Calculated properties

rev-vdW-DF2//r2SCAN+rVV10 predicts that the reaction O-Si(OEt)3* + NH2 → O-Si(OEt)2(OCHMe)* + NH3 (hydrogen abstraction by a radical; following O-H* + Si(OEt)4 → O-Si(OEt)3* + EtOH; the grafted Si is bonded to one O of the surface) on (101)-oriented alpha-cristobalite SiO₂ with a silanol number of 4.9 OH/nm2 (all single silanols) (simulation cell of area 1.63 nm²) (remark: not checked against measurements) has an energy of the separated products relative to the separated reactants of -0.55 eV, a ΔE (separated reactants → adsorbed products, before desorption) of -0.81 eV and an energy cost of releasing the product molecule from the surface into the gas phase of 0.26 eV.
ωB97X-D3(BJ) gives the transition state of the gas-phase protolysis Ti(CH3)2Cp2 + CH3OH → Ti(CH3O)(CH3)Cp2 + CH4 (singlet PES) a Ti···C separation in the bond undergoing cleavage of 2.60 Å, a MBO(Ti–C) for the breaking bond of 0.60, a H···O separation in the bond undergoing cleavage of 1.13 Å, a MBO(H–O) for the breaking bond of 0.50, an incipient Ti–O bond distance of 2.22 Å and a Mayer bond order of the incipient Ti···O bond of 0.45.
rev-vdW-DF2 predicts that Al(CH3CH(CH2)CH3)3 adsorbed on Al-terminated RuAl(100) precovered with 1.2 chd per nm² (1.61 nm² cell, chd: 1,3-cyclohexadiene) has a longest aluminum-carbon bond length in the adsorbate of 2.00 Å and a largest C-C bond length inside the adsorbate of 1.54 Å.
optB88-vdW//rev-vdW-DF2 gives the reaction Ti(N(CH3)2)2Cl2* + SiH3* → Ti(N(CH3)2)2Cl* + SiH3Cl* on Si-terminated C49-TiSi2(021) (axes a < c < b) (remark: this method puts whole depositions too far uphill) a reaction energy at infinite separation of the adsorbed species of 0.87 eV.
ωB97M-V/SMD//B3LYP-D4 gives the splitting of SiH(OH)₂-GeH₃ (model cluster for SiGe) at its Si–Ge bond by the OH⁻ anion together with the N(CH₃)₄⁺ cation in aqueous medium (3 more waters included explicitly, 1 mol dm⁻³ etchant with its components already associated, proceeds associatively) (remark: this method missed its lab check) a ΔGRC relative to isolated reactants (T = 25 °C) of -14.9 kJ mol⁻¹, a ΔG(separated reactants → TS1) for Si-O formation with 2 H transfers at 25 °C of 29.9 kJ mol⁻¹, a relative Gibbs energy of intermediate 1 (adduct, 25 °C, separated reactants = 0) of -4.3 kJ mol⁻¹, a Gibbs energy of the 2nd intermediate with respect to the infinitely separated reactants at 25 °C (bond ruptured, new group attached to the centre) of -56.5 kJ mol⁻¹, a G_rel of the 3rd TS (H transfer, T = 25 °C, zero at separated reactants) of -37.2 kJ mol⁻¹ and a ΔGPC relative to isolated reactants (T = 25 °C) of -113.9 kJ mol⁻¹.
DD-r2SCAN + one-dimensional multiphonon theory with HSE06 coupling gives the lithium-magnesium pair (Li_Ga–Mg_Ga) in GaN (total magnetization (μB): 2 for q = +1, 1 for q = 0) (remark: the same atoms are lower as another defect; other routes probably dominate; such values missed their lab check badly, and real capture can be far faster) an electron capture cross section by direct multiphonon emission at 300 K for the defect in charge state +1 of 5.5e-24 cm².
DD-PBE0 on HSE06 geometries gives a gold-on-aluminum substitution in AlN (defect charge +1, electron spin 3/2, point symmetry close to C_3v) a sum of Al atomic spin populations of 0.08 electrons, a sum of Au atomic spin populations of 0.80 electrons and a sum of N atomic spin populations of 2.12 electrons.
r2SCAN gives Ni on Al's site in α-Al2O3 (space group R-3c) (net spin 0 μB at charge +1 and 1 μB at charge 0) (remark: such energies were too low in their lab check) a vertical emission energy for radiative capture of an electron by the defect in charge state +1 of 4.79 eV, a vertical photoionisation energy for electron release from charge state 0 of 6.87 eV, a vertical emission energy for recombination of a valence band hole with the defect in charge state 0 of 0.28 eV and a vertical photoionization energy for hole emission from charge state +1 of 2.36 eV.
DD-r2SCAN gives Zn on Si's site in 3C-SiC (space group F-43m) (net spin 2 μB at charge 0 and 1 μB at charge -1) (remark: such values missed their lab check) a relaxation energy in charge state 0, from the equilibrium geometry of charge state -1 of 0.32 eV, a Huang–Rhys S of the final charge state 0 after a vertical transition at the geometry of charge state -1 of 6.6, an effective mode energy in charge state 0, one-dimensional 0/-1 configuration coordinate of 40 meV, a relaxation energy in charge state -1, from the equilibrium geometry of charge state 0 of 0.34 eV, a Huang–Rhys S of the final charge state -1 after a vertical transition at the geometry of charge state 0 of 6.8 and an effective mode energy in charge state -1, one-dimensional 0/-1 configuration coordinate of 43 meV.
r2SCAN predicts that the nitrogen-silicon pair (N_O–Si_Ga) in monoclinic GaInO₄Zn (space group No. 10) (ordered cations, at the O site with nearest neighbours 2 Ga + 2 Zn (d_avg = 2.03 Å), spin moment 1 μB in the +3 charge state and 0 μB in the +2 charge state) (remark: the pair isn't bound at some charges; one charge would lose its carrier to a band; such values missed their lab check) has an effective mode energy in charge state +3, one-dimensional +3/+2 configuration coordinate of 28 meV, a relaxation energy in charge state +2, from the equilibrium geometry of charge state +3 of 1.53 eV, a Huang–Rhys S of the final charge state +2 after a vertical transition at the geometry of charge state +3 of 44 and an effective mode energy in charge state +2, one-dimensional +3/+2 configuration coordinate of 32 meV.
HSE06 predicts that a cobalt-on-tin substitution in rutile O₂Sn (charge 0, spin 1/2, about D2h symmetry, nucleus: Sn with 6 O at 2.06 to 2.09 Å, 3.68 Å from the atom with the most spin, mean of 4 alike) has a ∫(ρ↑ − ρ↓) dV over the atom's Voronoi cell of 0.001 electrons, a s contribution to the site's PAW-sphere spin magnetisation of 0.001 electrons and a d-projected spin magnetization within the atom's PAW sphere of -0.001 electrons.
HSE06 predicts that the indium-vacancy pair (In_Ga–Vac_Ga) in β-Ga₂O₃ (space group No. 12) (charge -1, spin 1, on the Ga site with 4 O at a mean 1.84 Å and the Ga site with 6 O at a mean 2.00 Å, about Cs symmetry, nucleus: O with 4 Ga at 1.87 to 2.10 Å, 9.73 Å from the atom with the most spin, mean of 2 alike) has an a_iso(¹⁷O) of -2.29 MHz, a ¹⁷O anisotropic HFCC A_aniso (A∥ = A_iso + 2A_aniso) of -2.46 MHz, an oxygen-17 quadrupole coupling constant (QCC) of -2.28 MHz, an electric field gradient asymmetry parameter of 0.42, a ∫(ρ↑ − ρ↓) dV over the atom's Voronoi cell of 0.025 electrons and a s contribution to the site's PAW-sphere spin magnetisation of 0.001 electrons.
RPBE//rev-vdW-DF2 gives Al(CH3)2Cp adsorbed on Al-terminated D023-ZrAl3(110) (remark: the same calculation in rev-vdW-DF2 missed its lab check; some starts fell apart, so it may be short-lived) a formation energy (against Al(CH3)2Cp(g)) of -0.12 eV and a formation energy (reference species: Al(s), CH₄(g), H₂(g)) of 7.69 eV.
harmonic transition-state theory on r2SCAN+rVV10//rev-vdW-DF2 gives O abstraction from HCOOH* forming CHOH* and O* on Rh(211) functionalized with 1.7 acac per nm² (1.78 nm² cell, acac: acetylacetonate) (remark: the same calculation in rev-vdW-DF2 missed its lab check on clean surfaces' barriers; the slab's lower magnetic state isn't used) a log₁₀ of the forward rate constant kf (s⁻¹) at 200 °C of 1.3, a log₁₀ of the forward rate constant kf (s⁻¹) at 300 °C of 3.1, a log₁₀ of the forward rate constant kf (s⁻¹) at 400 °C of 4.3 and a log10 kb (s⁻¹ per site, unit coverages) at 300 °C of 1.2.
r2SCAN+rVV10 predicts that layered hexagonal (held flat) ZnO with Na on 4.17% of the cation sites and Ga on 4.17% of the cation sites (stress-free, one quasi-random Zn44Na2Ga2O48 cell) (remark: the same calculation in HSE06 missed its lab check) has a calculated energy band gap (counting any defect levels) of 1.32 eV.
PBEsol gives the band of the antisymmetric deformation of CH3 bonded to C (4 modes per cell) at the reacting site after the step ZnEt* → Zn* + Et* (earlier: ZnEt2 dissociates at its bond to Et) on Ir(111) with no preadsorbed species (simulation cell of 1.0 nm²) (remark: not checked against measurements; the product may have lower forms) an IR intensity per cell from the dynamic dipole normal to the surface of 5.1 km/mol.